Simulation summary

When RbAu (CsCl type, Pm-3m) is measured, the density is 6.78 g/cm³. r2SCAN meta-GGA gives cubic RbAu (rubidium auride) (space group Fm-3m) a density of 5.57 g/cm³ and an E_coh per atom of 2.33 eV per atom.